## BaCaHgSb$_2$ (Cmc2$_1$)
DFT-LDA results
remark: doubtful: the gap is so narrow that the bands may be crossed or inverted
calculated minimum direct energy gap: 0.109 eV